First-principles data

1. Sc3Ni2Ga (1 1 0) (P4/mmm), t_film = 9.0 Å: GGA-PBEsol work function 3.59 eV
2. Zr2Sn (Pnma), (100) surface, 8.9 Å film: GGA-PBEsol work function 3.72 eV
3. Co4PtNi4 (I4/mmm), (110) surface, 21.2 Å film: r2SCAN+rVV10 (remark: doubtful: the run may have ended in a false, metastable or unconverged electronic or spin state) work function 4.87 eV
4. HfNiSi3 (0 1 0) (Cmmm), t_film = 10.1 Å: r2SCAN+rVV10 work function 5.49 eV
5. BaLa2Zn3 (1 1 0) (P4/mmm), t_film = 5.3 Å: optB88-vdW work function 1.76 eV
6. Sc2FeC2 (C2/m), (001) surface, 10.8 Å film: HSE06 hybrid DFT (remark: doubtful) work function 3.10 eV
7. Pt6Ag5 (C2/m), (100) surface, 22.1 Å film: r2SCAN meta-GGA work function 5.25 eV
8. Zr2AlC (11-20) (R-3m), t_film = 9.9 Å: r2SCAN meta-GGA work function 3.01 eV
9. Rh4NiZn (0 1 0) (C2/m), t_film = 15.7 Å: vdW-DF3-opt2 work function 4.66 eV
10. NiCuTe, (001) slab, about 12 Å thick, orientation given in the ordered crystal's axes, with silver in place of the outermost copper: r2SCAN meta-GGA work function 4.17 eV
11. Hf3ZrCo2 (1 1 0) (Pmc2_1), t_film = 11.4 Å: r2SCAN meta-GGA work function 3.38 eV
12. LaSc2Ga2 (I4/mmm), (100) surface, 6.6 Å film: rMS-RPBEl work function 2.98 eV